DFT results

With PBEsol, we obtain for Y substituting for La in LaNi2Al3 (P6/mmm) (1 in 9) a density of electronic states g(E) within roughly 0.4 eV on either side of the Fermi level of 0.635 states/eV per atom.
Calculations on a neutral Cu vacancy (site 3 of 3) in MgSc6Cu5 (Cmmm) (36-atom cell) with r2SCAN yield an average outward relaxation of the first-neighbor shell around the defect of -0.037 angstrom and a maximum change in position of a host atom of 0.130 angstrom.
With r2SCAN, we obtain for an Al dopant on an As site (Al_As) in Pd7ZnAs2Te2 (I4/mmm, tetragonal) (substituted fraction x = 1/4) a density of electronic states g(E) within roughly 0.4 eV on either side of the Fermi level of 0.438 states/eV per atom.
With PBEsol, we obtain for a Ga dopant on a Zn site (Ga_Zn) in Sc3ZnAl2 intermetallic (P4/mmm, tetragonal) (substituted fraction x = 1/4) a density of electronic states g(E) within roughly 0.4 eV on either side of the Fermi level of 0.549 states/eV per atom.